Calculated properties

Compound & Functional & Result \\
\hline
Pm-3m SrZrO3(110) on Pnma SnS(100) & r²SCAN+rVV10 with HSE06 band edges & band offset VBM(SrZrO3) − VBM(SnS) -2.73 eV; band offset CBM(SrZrO3) − CBM(SnS) 0.891 eV \\
hexagonal tungsten disulfide (0001) with a tetragonal zinc silicon arsenide (101) overlayer & r²SCAN+rVV10 with HSE06 band edges & band offset VBM(ZnSiAs2) − VBM(WS2) 0.289 eV; band offset CBM(ZnSiAs2) − CBM(WS2) 0.478 eV \\
tetragonal cadmium tin phosphide (110) with a cubic indium phosphide (110) overlayer & r²SCAN+rVV10 with HSE06 band edges & band offset VBM(InP) − VBM(CdSnP2) -0.0377 eV; band offset CBM(InP) − CBM(CdSnP2) 0.145 eV \\
tetragonal hafnium oxide (100) with a hexagonal aluminum nitride (11-20) overlayer & r²SCAN+rVV10 with HSE06 band edges & band offset VBM(AlN) − VBM(HfO2) 1.35 eV; band offset CBM(AlN) − CBM(HfO2) 0.691 eV \\
cubic magnesium aluminate (110) with an orthorhombic lanthanum scandate (100) overlayer & r²SCAN+rVV10 with HSE06 band edges & band offset VBM(LaScO3) − VBM(MgAl2O4) 0.392 eV; band offset CBM(LaScO3) − CBM(MgAl2O4) -1.04 eV \\
fluorite calcium fluoride (111) with a cubic rubidium selenide (111) overlayer & r²SCAN+rVV10 with HSE06 band edges & band offset VBM(Rb2Se) − VBM(CaF2) 5.55 eV; band offset CBM(Rb2Se) − CBM(CaF2) -1.31 eV \\
Fm-3m CsH(100) on R-3m BaSiF6(10-10) & r²SCAN+rVV10 with HSE06 band edges & band offset VBM(CsH) − VBM(BaSiF6) 5.88 eV; band offset CBM(CsH) − CBM(BaSiF6) -1.21 eV \\
orthorhombic molybdenum trioxide (100) with a cubic indium arsenide (100) overlayer & r²SCAN+rVV10 with HSE06 band edges & band offset VBM(InAs) − VBM(MoO3) 2.94 eV; band offset CBM(InAs) − CBM(MoO3) 0.0270 eV \\